DFT results

formula & system & theory & Wiberg bond index of the Sc–N bond to the leaving group & q_IAO(central Sc) [e] & net atomic charge of the leaving N from IAO population analysis [e] \\
\hline
intermediate (IM) on the aqueous-phase pathway for Sc–N bond breaking by H3PO4 in the ScCl2(H2O)-NHSc(OH)2(H2O) cluster model of ScN & 3 further explicit waters, etchant at 1 mol/L, a path on which the metal first binds the new group; at this point: with the bond whole and a new group other than water on the metal & ωB97M-V/SMD//B3LYP-D4 & 0.42 & 1.15 & -0.99 \\